Simulation summary

In3P2As (Cc, #9) by DFT-PBEsol -> formation enthalpy -0.20 eV per atom
Nb2WReS8 (P3m1, #156) by DFT (LDA) (remark: doubtful: it includes the strain energy of another functional's geometry) -> formation enthalpy -0.98 eV per atom
ordered CoCl1.5I1.5 (Amm2, #38) by PET-OMat-S (machine-learned potential) (remark: doubtful: it includes the strain energy of another functional's geometry) -> formation enthalpy -0.51 eV per atom
PdNiGaAl (P4mm, #99) by LAK (remark: doubtful: it includes the strain energy of another functional's geometry) -> formation enthalpy -0.51 eV per atom